crystal & space group & case & theory & remark & result \\
\hline
NbFeAs & P-62m & - & DFT-PBEsol & not the ground state & elastic modulus C$_{44}$ 107.4 GPa; isotropic Poisson ratio (VRH) 0.317; longitudinal acoustic velocity (polycrystalline average) 6.288 km/s; shear sound speed (polycrystalline) 3.253 km/s; Debye temperature from elastic constants 453.2 K \\
barium zirconium titanium oxide (Ba$_{3}$ZrTi$_{2}$O$_{9}$) & Amm2, no. 38 & +1% (001) biaxial strain & Hartree-Fock & - & theoretical band-gap energy 12.30 eV \\